Compound  Symmetry  System  Theory  Result
Pb3Hf2S7  I4/mmm  -  DFT-PBEsol  calculated energy gap 0.5 eV
V2W2S7Te  P3m1  on the lattice of Nb2W2S7Te  r2SCAN+D3(BJ)  DOS within ~0.4 eV of EF 0.190 states/eV per atom; spin polarisation near the Fermi level -24.81 %; maximum site-projected spin moment 1.105 Bohr magnetons